tetragonal Al2Ni3ZnTi2 (space group P-4m2, No. 115) | MACE-MPA-0 (machine-learned potential) | V/N: 13.2 A^3/atom
trigonal Al3InSc2N6 (space group P-3m1, No. 164), (0001) biaxial strain, ε = +0.8% | SCAN0 | computed band-gap energy: 3.41 eV